Computed values

At the ωB97X-D3(BJ) level, the gas-phase abstraction IrCl3 + SiH3 → IrCl2 + SiH3Cl shows a ΔSr(T = 298 K, P = 1 bar) of -22.4 J/(mol K) and a ΣZPE(products) − ΣZPE(reactants) of 9.9 kJ/mol. According to ωB97X-D3(BJ), the gas-phase abstraction HfI4 + CH3 → HfI3 + CH3I has a ΔSr(T = 298 K, P = 1 bar) of 27.7 J/(mol K) and a ΣZPE(products) − ΣZPE(reactants) of 16.7 kJ/mol. At the ωB97X-D3(BJ) level, the oxidative addition RhH(CO)3(g) + HCl(g) → RhH2Cl(CO)3(g) shows a ΔSr(T = 298 K, P = 1 bar) of -145.6 J/(mol K) and a ΣZPE(products) − ΣZPE(reactants) of 12.0 kJ/mol. At the ωB97X-D3(BJ) level, the gas-phase reaction Hf(CH3O)3Cp + HOSiH2OSiH2OH → Hf(OSiH2OSiH2OH)(CH3O)2Cp + CH3OH (second reactant: a molecular model of a pair of neighbouring silanols; surface modeled: silica) (remark: the new group bends back onto the metal, which a surface may not allow) shows a ΔSr(T = 298 K, P = 1 bar) of -69.4 J/(mol K) and a ΣZPE(products) − ΣZPE(reactants) of 5.9 kJ/mol. According to ωB97X-D3(BJ), the gas-phase reaction Ru(dmpd)2 + Si(OH)4 → Ru(OSi(OH)3)(dmpd) + Hdmpd (second reactant: a molecular model of a silanol, in a model with no Si-H; surface modeled: silica; Hdmpd: 2,4-dimethyl-1,3-pentadiene, dmpd: 2,4-dimethylpentadienyl) (remark: the new group bends back onto the metal, which a surface may not allow) has a ΔSr(T = 298 K, P = 1 bar) of 59.9 J/(mol K) and a ΣZPE(products) − ΣZPE(reactants) of -3.5 kJ/mol. At the ωB97X-D3(BJ) level, the gas-phase oxidative addition Mo(CH2CHCH2)Cp(CO) + H2 → MoH2(CH2CHCH2)Cp(CO) shows a ΔSr(T = 298 K, P = 1 bar) of -129.4 J/(mol K) and a ΣZPE(products) − ΣZPE(reactants) of 19.0 kJ/mol. According to ωB97X-D3(BJ), AlCl3 + SiH3 → AlCl2 + SiH3Cl (abstraction, gas phase) has a ΔSr(T = 298 K, P = 1 bar) of 10.2 J/(mol K) and a ΣZPE(products) − ΣZPE(reactants) of 7.7 kJ/mol. At the ωB97X-D3(BJ) level, the gas-phase oxidative addition Ru(tmm)(CO)2 + Si2H6 → Ru(SiH3)2(tmm)(CO)2 (tmm: trimethylenemethane) (remark: the bond is only partly broken in the product) shows a ΔSr(T = 298 K, P = 1 bar) of -183.8 J/(mol K) and a ΣZPE(products) − ΣZPE(reactants) of 14.2 kJ/mol. At the ωB97X-D3(BJ) level, the gas-phase ligand exchange SiBr4 + Si2H6 → SiHBr3 + SiH3SiH2Br shows a ΔSr(T = 298 K, P = 1 bar) of 31.5 J/(mol K) and a ΣZPE(products) − ΣZPE(reactants) of 3.9 kJ/mol. At the ωB97X-D3(BJ) level, the gas-phase reaction SiH3CH3 + HCl → SiH3Cl + CH4 shows a ΔSr(T = 298 K, P = 1 bar) of -4.7 J/(mol K) and a ΣZPE(products) − ΣZPE(reactants) of 8.1 kJ/mol. At the ωB97X-D3(BJ) level, the gas-phase reaction BF3 + HCl → BClF2 + HF shows a ΔSr(T = 298 K, P = 1 bar) of 7.9 J/(mol K) and a ΣZPE(products) − ΣZPE(reactants) of 2.3 kJ/mol. According to ωB97X-D3(BJ), the gas-phase reaction Al(CH3)3 + SiH(OSiH3)3 → AlH(CH3)2 + Si(CH3)(OSiH3)3 (second reactant: a molecular model of a hydride; surface modeled: silica) has a ΔSr(T = 298 K, P = 1 bar) of -3.5 J/(mol K) and a ΣZPE(products) − ΣZPE(reactants) of -1.3 kJ/mol. According to ωB97X-D3(BJ), the gas-phase reaction MoCl5 + Si(NH2)4 → Mo(NH2)Cl4 + SiCl(NH2)3 (second reactant: a molecular model of an amino group; surface modeled: silicon nitride) has a ΔSr(T = 298 K, P = 1 bar) of 14.3 J/(mol K) and a ΣZPE(products) − ΣZPE(reactants) of 0.0 kJ/mol. At the ωB97X-D3(BJ) level, the gas-phase reaction MoOF4 + cyclo[CH2SiH2CH2SiH2] → MoO(CH2SiH2CH2SiH2F)F3 (second reactant: a molecular model of a carbosilane ring of two Si; surface modeled: a low-k organosilicate) shows a ΔSr(T = 298 K, P = 1 bar) of -149.7 J/(mol K) and a ΣZPE(products) − ΣZPE(reactants) of 7.4 kJ/mol. According to ωB97X-D3(BJ), the gas-phase ligand-exchange reaction RuOF4 + AlH3 → RuH(O)F3 + AlH2F (remark: a species has a lower, rearranged form) has a ΔSr(T = 298 K, P = 1 bar) of 29.3 J/(mol K) and a ΣZPE(products) − ΣZPE(reactants) of 6.4 kJ/mol. At the ωB97X-D3(BJ) level, the gas-phase ligand exchange Pt(MeCp)(CH3)3 + AlH3 → PtH(MeCp)(CH3)2 + AlH2(CH3) shows a ΔSr(T = 298 K, P = 1 bar) of 26.7 J/(mol K) and a ΣZPE(products) − ΣZPE(reactants) of 3.2 kJ/mol. At the ωB97X-D3(BJ) level, ZrCl4 + CH3 → ZrCl3 + CH3Cl (abstraction, gas phase) shows a ΔSr(T = 298 K, P = 1 bar) of 17.8 J/(mol K) and a ΣZPE(products) − ΣZPE(reactants) of 17.4 kJ/mol. At the ωB97X-D3(BJ) level, the gas-phase oxidative addition CuCp + H2 → CuH2Cp (remark: a species has a lower, rearranged form; a species is a high-lying triplet, not what would really form) shows a ΔSr(T = 298 K, P = 1 bar) of -67.2 J/(mol K) and a ΣZPE(products) − ΣZPE(reactants) of -1.5 kJ/mol. At the ωB97X-D3(BJ) level, the gas-phase protolysis Rh(C2H4)2Cp + N2H4 → Rh(NH2NH)(C2H4)2 + CpH shows a ΔSr(T = 298 K, P = 1 bar) of 6.8 J/(mol K) and a ΣZPE(products) − ΣZPE(reactants) of -4.1 kJ/mol. According to ωB97X-D3(BJ), the gas-phase reaction MoO2Br2 + Si(OOH)(OSiH3)3 → MoO(OOSi(OSiH3)3)(OH)Br2 (second reactant: a molecular model of a hydroperoxide; surface modeled: silica) (remark: the new group bends back onto the metal, which a surface may not allow) has a ΔSr(T = 298 K, P = 1 bar) of -226.1 J/(mol K) and a ΣZPE(products) − ΣZPE(reactants) of 4.0 kJ/mol. According to ωB97X-D3(BJ), the gas-phase oxidative addition Ru(C2H5)Cp(CO) + H2 → RuH2(C2H5)Cp(CO) (remark: a species has a lower, rearranged form) has a ΔSr(T = 298 K, P = 1 bar) of -114.3 J/(mol K) and a ΣZPE(products) − ΣZPE(reactants) of 22.2 kJ/mol. According to ωB97X-D3(BJ), the gas-phase ligand-exchange reaction IrCl(CO)3 + BH3 → IrH(CO)3 + BH2Cl has a ΔSr(T = 298 K, P = 1 bar) of 21.0 J/(mol K) and a ΣZPE(products) − ΣZPE(reactants) of 1.4 kJ/mol. At the ωB97X-D3(BJ) level, the gas-phase ligand-exchange reaction WOF4 + Al(CH3)3 → WO(CH3)F3 + Al(CH3)2F shows a ΔSr(T = 298 K, P = 1 bar) of 17.3 J/(mol K) and a ΣZPE(products) − ΣZPE(reactants) of 3.0 kJ/mol. According to ωB97X-D3(BJ), the gas-phase reaction MoH2Cp2 + SiH3OH → MoH(OSiH3)Cp2 + H2 (second reactant: a molecular model of a lone silanol, in its smallest model; surface modeled: silica) has a ΔSr(T = 298 K, P = 1 bar) of -56.8 J/(mol K) and a ΣZPE(products) − ΣZPE(reactants) of -14.4 kJ/mol.